Computed values

[a mean-field microkinetic model on optB88-vdW//rev-vdW-DF2 (worse than guessing on published processes)] iridium thermal ALD on the Ir(111) surface by alternating Ir(CH2CHCH2)3 and O3 pulses, doses: 10 Pa for 2 s then 100 Pa for 10 s, with 5 s purges (remark: this model missed its lab check; the precursor already loosens a ligand as it lands; the model has no sink for the precursor's carbon, so any that stays limits growth; saturation is unsure, as dense layers rebuild the surface; self-limited growth): net growth per cycle of iridium at a deposition temperature of 200 °C = 1.9 atoms/nm²